Calculated properties

| crystal | theory | grain boundary excess energy [J/m^2] | excess free volume [Å] | specific resistance γR [fΩ m²] |
|---|---|---|---|---|
| Σ3 coincidence site lattice (CSL) boundary on the (111) plane of Mo | r2SCAN | 2.06 | 0.283 | 0.748 |